DFT results

LDA gives polar orthorhombic (Pca21) ZrO2 with Y on 12.5% of the cation sites and compensating vacancies on 3.12% of the O sites ((001) film at 0% biaxial strain, one quasi-random Zr28Y4O62 cell, single domain, axis 1 the long one and 3 along the polarization as counted from fluorite) (remark: not checked against measurements; a more distorted form of the stress-free polar phase is lower) a C11 of 332 GPa, a C22 of 375 GPa, a C33 of 386 GPa, a C23 of 142 GPa, a C13 of 132 GPa and a C12 of 157 GPa.